Calculated properties

crystal & symmetry & functional & lowest zone-centre optic mode frequency (negative when imaginary) [cm^-1] \\
\hline
La1 O6 Ru1 Sr2 & P4/mmm & SevenNet-0 (machine-learned potential) & -227.0 \\